Crystal  System  Theory  Refractive index n at 248 nm from the HSE06 band structure  Birefringence at 248 nm from the HSE06 band structure
CuAu-I Ga₀.₅Al₀.₅As  wavelength: 248  HSE06  3.76  0.048